RPBE against the same mixture relaxed again predicts that Sr16Ge7O28(CO4) in P1 (compare: mixture) has a ΔE_RPBE vs. competing-phase mixture of 29 meV atom⁻¹. RPBE against the same mixture relaxed again gives chalcopyrite copper gallium ditelluride (compare: mixture) a ΔE_RPBE vs. competing-phase mixture of -35 meV atom⁻¹. RPBE against the same mixture relaxed again predicts that Y4Co4Ga in C2/m (compare: mixture) has a ΔE_RPBE vs. competing-phase mixture of -1 meV atom⁻¹. RPBE against the same mixture relaxed again predicts that ScTi15N8 in Imm2 (compare: mixture) has a ΔE_RPBE vs. competing-phase mixture of 16 meV atom⁻¹. RPBE against the same mixture relaxed again predicts that Ta3Cr3N in Fd-3m (compare: mixture) has a ΔE_RPBE vs. competing-phase mixture of -58 meV atom⁻¹. RPBE against the same mixture relaxed again predicts that Y3HfIr4 in P4/mmm (compare: mixture) has a ΔE_RPBE vs. competing-phase mixture of 4 meV atom⁻¹. RPBE against the same mixture relaxed again predicts that CaPd2As2 in I4/mmm (compare: mixture) has a ΔE_RPBE vs. competing-phase mixture of 8 meV atom⁻¹. RPBE against the same mixture relaxed again predicts that V5B6 in Cmmm (compare: mixture) has a ΔE_RPBE vs. competing-phase mixture of 4 meV atom⁻¹.